[rev-vdW-DF2] CpH on the Al/Ni-terminated NiAl(110) surface: shortest C-Ni distance (adsorbate C, surface Ni) = 2.08 Å, shortest C-Al distance (adsorbate C, surface Al) = 2.50 Å, d_max(C-C) within the adsorbate = 1.52 Å
[LAK on r2SCAN geometries] a-InGaZnO4 model prepared by cooling at 3 K/ps, O atom (bonded to 2 In, 1 Ga and 1 Zn at 1.88 to 2.26 Å), quenched structure 2, no defects (remark: such values missed their lab check; a learned potential made the glass): C_Q(¹⁷O) = -2.90 MHz
[rev-vdW-DF2] CH2C(CH2)C(CH2)CH2 adsorbed on Al-terminated RuAl(100): shortest C-Al distance (adsorbate C, surface Al) = 2.15 Å, d_max(C-C) within the adsorbate = 1.47 Å
[HSE06] 4H-silicon carbide, W_Si, 4H polytype, charge -1, spin 3/2, on the hexagonal site of Si, about C3v symmetry, nucleus: C with 4 Si at 1.88 to 1.90 Å, 3.6 Å from the atom with the most spin, mean of 3 alike: smallest-magnitude principal component of the carbon-13 HFC tensor = 5.08 MHz, intermediate-magnitude principal value of the ¹³C hyperfine tensor = 5.23 MHz, principal ¹³C hyperfine coupling constant of largest magnitude = 6.13 MHz, part of the ¹³C hyperfine constant a_iso due to core-electron spin polarization = 0.18 MHz
[PBEsol + Kubo-Greenwood] Pt2Al3 [P-3m1], randomly placed Al atoms on Pt sites, 6.0 per 100 lattice sites, or 15% of the Pt sites, atoms at rest, averaged over directions (remark: not checked against measurements): residual (zero-temperature) resistivity = 74.5 μΩ-cm, residual resistivity per unit defect concentration = 12 μΩ cm per % of sites
[r2SCAN] non-crystalline In–Ga–Zn oxide with [In]:[Ga]:[Zn] = 1:1:2, Zn atom (neighbours O at 1.88, 1.88 and 2.09 Å; H at 1.72 Å; nearest metal In at 2.90 Å; 1.72 Å from the defect) at an O vacancy holding two H (charge +2; as one H on metal and a hydroxyl; the missing O was bonded to 3 In and 1 Zn; nearest metals Zn at 1.9 Å, In at 2.0 Å, In at 2.3 Å, In at 2.9 Å and Zn at 3.7 Å) (remark: such values missed their lab check; a learned potential made the glass): nuclear quadrupole coupling constant C_Q of ⁶⁷Zn = -24.5 MHz, electric field gradient asymmetry parameter = 0.32
[HSE06 ΔSCF on r2SCAN+rVV10 geometries] bare (-111) surface of monoclinic ZrO2, O atom (in OH; bonded to H, and to Zr of the surface; accepting an H bond from O) of reacted H2O (split into OH (on Zr) and H (on O)), coverage = 0.75/nm2 (remark: its lab check passed, but had no case like this; other products may be lower): E_B(O 1s) (adsorbate-free surface E_vac = 0, calibrated to one experimental line) = 535.84 eV, ΔBE(O 1s) vs. the substrate peak = 0.66 eV
[HSE06+rVV10 on r2SCAN+rVV10 geometries] one Fe atom on defect-free freestanding single-layer 1H-MoS2 (remark: not checked against measurements): ΔE‡ for passage through the sheet, relative to the landing site = 2.17 eV
[ωB97M-V/SMD//B3LYP-D4] aqueous reaction HOOCCOOH + Si(OH)3(OAl(OH)2(H2O)) → Al(OH)2(OC(O)(C(O)(OH)))(H2O) + Si(OH)4, non-ionized species at 1 mol·L⁻¹ in pure water, solvent not modeled explicitly (remark: checked against only a few measurements): G(products) − G(reactants) at 25 °C = -4.9 kJ mol⁻¹, change in electronic energy on reaction = -0.4 kJ mol⁻¹
[rev-vdW-DF2] single C adatom on clean TiN(100) (remark: the same calculation in r2SCAN+rVV10 missed its lab check on barriers): E_a for hopping along the fast-diffusion direction = 1.383 eV
[LAK on r2SCAN geometries] non-crystalline In–Ga–Zn oxide with [In]:[Ga]:[Zn] = 1:1:4, O atom (bonded to 1 Ga and 2 Zn; 3.99 Å from the defect) at an O vacancy (charge 0; the missing O was bonded to 1 In and 3 Zn; nearest metals Zn at 1.5 Å, Zn at 1.7 Å, In at 1.9 Å, Zn at 2.5 Å and Zn at 3.6 Å) (remark: such values missed their lab check; a learned potential made the glass): C_Q(¹⁷O) = 4.95 MHz
[optB88-vdW//rev-vdW-DF2] SiO/NbSi2(10-12) (Si-terminated) (remark: the same calculation in rev-vdW-DF2 missed its lab check): adsorbate binding energy (negative = attractive) = -2.65 eV, E_f [H2O(g)/SiH4(g)/H2(g) reference] = -1.43 eV
[a collision-limit estimate on CCSD(T)//PBE0-D3(BJ)] the gas-phase reaction Ge(OH) → Ge + OH (remark: not checked against measurements): upper-limit estimate of log10(k_∞ / s⁻¹) at T = 200 °C = -29.0, upper-limit estimate of log10(k_∞ / s⁻¹) at T = 300 °C = -21.2, upper-limit estimate of log10(k_∞ / s⁻¹) at T = 400 °C = -15.8
[PBEsol] zinc blende AlN with Sc on 41.7% of the cation sites, stress-free, one quasi-random Al28Sc20N48 cell (remark: not checked against measurements): energy relative to the wurtzite phase = 48.9 meV per formula unit
[transition-state theory on HSE06-D3(BJ)//r2SCAN+rVV10] silanol-terminated alpha-quartz SiO2 (0001) surface, 9.7 OH nm⁻², all geminal, etch step (*O)2Si(OH)2 + HF(g) → (*O)2SiF(OH) + H2O(g) (HF replacing OH, with a neighbouring group of the surface as the proton's relay), simulation cell with a 1.44 nm² cross-section parallel to the surface (remark: r2SCAN+rVV10 missed its lab check on barriers; a lower path may exist): base-10 logarithm of the forward rate per unoccupied site in s⁻¹, from the gas at 1 Torr, 25 °C = -11.9, base-10 logarithm of the forward rate per unoccupied site in s⁻¹, from the gas at 1 Torr, 250 °C = -6.0, base-10 logarithm of the forward rate per unoccupied site in s⁻¹, from the gas at 1 Torr, 600 °C = -2.9, common logarithm of the elementary-step rate constant in s⁻¹ at 25 °C, referenced to the adsorbed state = -10.4, common logarithm of the elementary-step rate constant in s⁻¹ at 250 °C, referenced to the adsorbed state = -0.8, common logarithm of the elementary-step rate constant in s⁻¹ at 600 °C, referenced to the adsorbed state = 4.3
[r2SCAN] β-Si3N4 [P63/m], Mg on Si's site next to a vacancy of N, charge +1, Cs symmetry, local vibrational mode: the 2nd highest of 2, mostly of atoms other than the defect's Mg (remark: may lie within the host's longitudinal optical band): harmonic vibrational frequency = 1186 cm-1
[LAK on r2SCAN geometries] non-crystalline In–Ga–Zn oxide with [In]:[Ga]:[Zn] = 2:2:1, O atom (bonded to 2 In, 1 Ga and 1 Zn at 1.94 to 2.34 Å), quenched structure 1, no defects (remark: such values missed their lab check; a learned potential made the glass; the sign means little, as η is near 1): C_Q(¹⁷O) = -3.39 MHz
[r2SCAN+rVV10] (2×1)-reconstructed Si(100) surface with one Si–OH and one Si–H per dimer, all Si–OH on the same side of the row, Sn atom (in C6H19N3Sn; bonded to 3 N, and to Si of the surface) of reacted Sn(NMe2)4 (split into C6H19N3Sn (with H from the slab, on Si) and C2H6N (on Si)), coverage = 0.85/nm2 (remark: other products may be lower): shortest Sn–N bond length = 2.04 Å, distance from Sn to its farthest bonded N neighbor = 2.22 Å, Sn–Si bond length to the surface = 2.63 Å, vertical distance above the highest heavy atom of the adsorbate-free surface = 1.2 Å
[r2SCAN] Sb replacing Si at the (114)[1-10] STGB in C11b WSi2, 1 solute atom per 0.82 nm² (remark: not checked against measurements): segregation energy at the most stable site, relative to a substitutional site in bulk WSi2 (negative = favorable segregation) = -1.03 eV
[HSE06] gallium on the hafnium site near the interface of a-HfO2 on a-InGaZn4O7, 0.7 Å into the amorphous HfO2 from interface 1, at a site bonded to 5 O, Fermi level at the VBM of amorphous InGaZn4O7, against α-Ga and hcp Hf (remark: one site in one model; a hybrid's energy for a metal is a doubtful reference; not checked against measurements): formation energy for a defect charge of +1 = 4.85 eV, formation energy for a defect charge of 0 = 6.35 eV, formation energy for a defect charge of -1 = 7.42 eV
[PBEsol on r2SCAN+rVV10 geometries] (010)-oriented 180° domain boundary in polar orthorhombic Hf0.964La0.018Ta0.018O2, space group Pca2_1, tetragonal pattern in antiphase across the wall, in-register polar layers, local Pbca (space group 61) arrangement, 168-site random-alloy model, one configuration only (remark: not checked against measurements; its three steps pass no La): mean barrier for the wall to move one step, held flat (with oxygen crossing the cation plane) = 283 mJ/m²
[rev-vdW-DF2] transfer of one CH3 group from adsorbed Al(Me-amd)(CH3)2 to the Al/Ir-terminated IrAl(110) surface to leave adsorbed Al(Me-amd)(CH3), Me-amd: N,N'-dimethylacetamidinate (remark: the barrier may be too low, as DFT didn't follow the whole path): d(Al–C) at the transition state for the bond being cleaved = 2.96 Å, absolute value of the transition-state imaginary frequency, frozen slab = 19 cm-1, net atomic Bader charges summed over the adsorbate in the transition state = 0.00 e, ZPE correction to the forward barrier = -0.05 eV
[harmonic transition-state theory on rev-vdW-DF2] *NHN → *N2 + *H over Rh(211) (remark: this method missed its lab check on barriers; the barrier may be far too high, as the path may not begin at the reactant's lowest pose): log10 of the rate constant of the forward reaction in s⁻¹ at 200 °C = 6.6, log10 of the rate constant of the forward reaction in s⁻¹ at 300 °C = 7.9, log10 of the rate constant of the forward reaction in s⁻¹ at 400 °C = 8.9, log10 of the reverse rate constant in s⁻¹ at 300 °C, per site at unit coverages = -0.3
[rev-vdW-DF2] clean anatase TiO2(101) surface, ordered monolayer of the sulfonic acid C4H10O3S (R-SO3H → RSO3* + H*, R = butyl, H* on a surface anion), coverage 3.45 molecules nm⁻², 2 per surface cell (remark: not checked against measurements): SAM formation energy per molecule vs the unfunctionalized surface and gas-phase precursor (negative if exothermic) = -2.03 eV, SAM formation energy per area vs the unfunctionalized surface and gas-phase precursor (favorable when negative) = -7.0 eV/nm²
[PBEsol on HSE06 geometries] Si2N2O [Cmc21], Fe on Si's site, charge +1, spin 3/2, about C1 symmetry, nucleus: Si with 1 O at 1.61 Å and 3 N at 1.71 to 1.76 Å, 2.99 Å from the atom with the most spin (remark: the ground state is unsure): atomic spin population (Voronoi partitioning) = 0.014 electrons
[ωB97M-V//r2SCAN+rVV10] (010) facet of YF3, reaction Y* + F* + H2(g) → YH* + HF(g) at a top Y atom (originally bonded to 8 F), simulation cell with a 1.66 nm² cross-section parallel to the surface (remark: not checked against measurements): reaction energy for uptake of the ligand = 2.40 eV
[rev-vdW-DF2] AlH(CH3)Cl on the Al-terminated (001) surface of θ-phase CuAl2 (remark: this method missed its lab check on binding energies): adsorption Gibbs free energy ΔG_ads(T, p) at T = 200 °C and p = 10 Pa, harmonic approximation = -0.40 eV, adsorption Gibbs free energy ΔG_ads(T, p) at T = 300 °C and p = 10 Pa, harmonic approximation = -0.14 eV, adsorption Gibbs free energy ΔG_ads(T, p) at T = 400 °C and p = 10 Pa, harmonic approximation = 0.13 eV
[r2SCAN] amorphous In-Ga-Zn oxide (In:Ga:Zn = 4:2:3), Zn atom (bonded to 3 O; to 4 O without the defect; 2.61 Å from the defect) at an O vacancy (charge +2; the missing O was bonded to 2 In and 2 Zn; nearest metals Zn at 2.3 Å, In at 2.5 Å, Zn at 2.6 Å, In at 3.1 Å and In at 3.3 Å) (remark: such values missed their lab check; a learned potential made the glass): nuclear quadrupole coupling constant C_Q of ⁶⁷Zn = 55.0 MHz, electric field gradient asymmetry parameter = 0.19
[B3LYP-D4/C-PCM with no outer waters] [Ge(C4H3O6)(OH)3]2- (solvent: water), trigonal bipyramidal, singlet, ligand bound by 1 alcohol O and 1 carboxyl O, protonated at alcohol O; ligand, in any protonation state: L-tartrate: d(O–H) of the most positively charged hydrogen = 0.970 Å, ZPE = 318.1 kJ mol⁻¹, ligancy of Ge = 5
[LDA] wurtzite AlN alloyed with Sc at 33.3% of the cation sites, (0001) growth plane, -1% biaxial strain, disorder represented by a single quasi-random Al32Sc16N48 supercell (remark: not checked against measurements): longitudinal bulk acoustic wave velocity along the c axis, open circuit = 8.74 km s⁻¹
[BEEF-vdW on rescaled rev-vdW-DF2 geometries] S in place of one Cu atom 1.8 Å below the Cu(100) surface (remark: the same calculation in rev-vdW-DF2 missed its lab check on pure metals; metastable, as the impurity lies over 1 eV lower away from the site): reaction energy for substituting S for Cu, consuming H2S(g) and releasing H2(g) and Cu(s) = 0.81 eV, ΔE_seg (this site minus the equivalent site at 5.4 Å depth) = 0.12 eV
[scalar-relativistic CCSD(T)] pair of neutral Mg and Pt atoms in vacuum, pair energy minus the sum of the isolated-atom energies, lowest state found (remark: not checked against measurements; lacks spin-orbit coupling, which matters here): E_int at R = 0.9 Å = 175.2 eV, E_int at R = 1 Å = 111.6 eV, E_int at R = 1.1 Å = 71.19 eV, E_int at R = 1.2 Å = 45.18 eV, E_int at R = 1.3 Å = 28.53 eV, E_int at R = 1.5 Å = 10.54 eV